Simulation summary

ordered Sn0.5Ge0.5Se, ultrathin sheet, both in-plane lattice constants changed by +4% by PET-OMAD-S (machine-learned potential) => E_strained − E_unstrained 21.68 meV atom⁻¹, avg. in-plane σ2D (tension > 0) 1.757 N/m
SiO2 (space group P6422), +2.4% uniaxial strain along [1-100] by DFT (PBE) => E_strained − E_unstrained 3.165 meV atom⁻¹, uniaxial stress σ (positive in tension) 3.148 GPa
In1 O3 Sc1 (space group #161), biaxially strained by +1.2% in the (0001) plane by PET-MAD-S 1.6 (machine-learned potential) => E_strained − E_unstrained 3.800 meV atom⁻¹, average in-plane stress (σxx + σyy)/2 (tensile > 0) 4.074 GPa
Hf1 Se2, ultrathin sheet, uniaxial ΔL/L0 = +1.6% along the in-plane direction orthogonal to a shortest lattice vector by DFT-LDA => E_strained − E_unstrained 2.134 meV atom⁻¹, uniaxial membrane stress (negative in compression) 1.137 N/m
ordered Sn0.1Si0.4Ge0.5 (space group #119), +0.5% uniaxial strain parallel to [110] by PET-MAD-S 1.6 (machine-learned potential) => E_strained − E_unstrained 0.159 meV atom⁻¹, uniaxial stress σ (positive in tension) 0.429 GPa
S1 Se1 Sn1 (space group #10), +3% axial strain along [001] at fixed cross-section by PBE+D3 => E_strained − E_unstrained 7.111 meV atom⁻¹, uniaxial stress σ (positive in tension) 2.987 GPa
ordered GaTe0.5Se0.5 (space group #160), biaxially strained by -1.5% in the (0001) plane by PBE+D3(BJ) => E_strained − E_unstrained 3.902 meV atom⁻¹, average in-plane stress (σxx + σyy)/2 (tensile > 0) -1.481 GPa
Ge1 Mg1 N2 (space group #156), biaxially strained by +1% in the (0001) plane by DFT (PBEsol) => E_strained − E_unstrained 2.193 meV atom⁻¹, average in-plane stress (σxx + σyy)/2 (tensile > 0) 3.026 GPa
Hf1 Pt1 S4 (space group #10), biaxially strained by +1% in the (100) plane by PET-OMAD-S+D3(BJ) (machine-learned potential) => E_strained − E_unstrained 1.602 meV atom⁻¹, average in-plane stress (σxx + σyy)/2 (tensile > 0) 1.362 GPa
Ga8 Ge1 O16 Sn1 (space group #2), biaxially strained by -1% in the (010) plane by GFN1-xTB (tight binding) => E_strained − E_unstrained 1.283 meV atom⁻¹, average in-plane stress (σxx + σyy)/2 (tensile > 0) -1.882 GPa
Al1 Cl1 O1 (space group #59), -1% uniaxial strain parallel to [100] by PBE+D3 => E_strained − E_unstrained 0.851 meV atom⁻¹, uniaxial stress σ (positive in tension) -1.823 GPa
Br2 Pb1 (space group #136), biaxially strained by -0.5% in the (001) plane by MACE-MPA-0+D3(BJ) (machine-learned potential) => E_strained − E_unstrained 0.146 meV atom⁻¹, average in-plane stress (σxx + σyy)/2 (tensile > 0) -0.122 GPa
As2 Mg1 Sn1 (space group #160), -1.5% uniaxial strain parallel to [11-20] by DFT (PBEsol) => E_strained − E_unstrained 1.020 meV atom⁻¹, uniaxial stress σ (positive in tension) -0.799 GPa
La1 Pt5 (space group #191), strained +3.6% in shear between [1-100] and [11-20] by r2SCAN meta-GGA => E_strained − E_unstrained 4.980 meV atom⁻¹, shear stress σs 2.381 GPa
Al1 As3 Ga1 In2 P1 (space group #8), biaxially strained by +1.2% in the (001) plane by PET-OMat-S (machine-learned potential) => E_strained − E_unstrained 2.396 meV atom⁻¹, average in-plane stress (σxx + σyy)/2 (tensile > 0) 1.221 GPa
Bi2 Te3 (space group #166), biaxially strained by -0.75% in the (0001) plane by GFN1-xTB (tight binding) => E_strained − E_unstrained 0.441 meV atom⁻¹, average in-plane stress (σxx + σyy)/2 (tensile > 0) -0.318 GPa
Cd7HgS8 (space group Cm), +2% biaxial strain in the (010) plane by Stillinger-Weber (force field) => E_strained − E_unstrained 7.875 meV atom⁻¹, average in-plane stress (σxx + σyy)/2 (tensile > 0) 2.497 GPa
BaSrHf2O6 (space group P4/mmm), -1.6% biaxial strain in the (110) plane by DFT (PBEsol) => E_strained − E_unstrained 7.586 meV atom⁻¹, average in-plane stress (σxx + σyy)/2 (tensile > 0) -6.471 GPa
ordered Hf0.25Zr0.75O2 (space group #115), biaxially strained by -0.8% in the (110) plane by SevenNet-0 (machine-learned potential) => E_strained − E_unstrained 1.545 meV atom⁻¹, average in-plane stress (σxx + σyy)/2 (tensile > 0) -2.695 GPa
B2 Co1 Fe1 (space group #26), +2.4% axial strain along [001] at fixed cross-section by MACE-MPA-0 (machine-learned potential) => E_strained − E_unstrained 5.086 meV atom⁻¹, uniaxial stress σ (positive in tension) 8.481 GPa
Hf2 N4 Ti1 Zr1 (space group #8), +1.6% biaxial (001) strain at constant perpendicular cell length by PET-OMat-S (machine-learned potential) => E_strained − E_unstrained 10.05 meV atom⁻¹, average in-plane stress (σxx + σyy)/2 (tensile > 0) 8.585 GPa
zinc-blende GaN, +2.25% uniaxial strain parallel to [111] by DFT-LDA => E_strained − E_unstrained 6.362 meV atom⁻¹, uniaxial stress σ (positive in tension) 8.253 GPa
wurtzite AlSb (space group #186), -2.25% biaxial (10-10) strain at constant perpendicular cell length by DFT (PBEsol) => E_strained − E_unstrained 12.81 meV atom⁻¹, average in-plane stress (σxx + σyy)/2 (tensile > 0) -3.212 GPa
4H-ZnS, biaxially strained by -1.6% in the (0001) plane by AM05 => E_strained − E_unstrained 5.400 meV atom⁻¹, average in-plane stress (σxx + σyy)/2 (tensile > 0) -2.668 GPa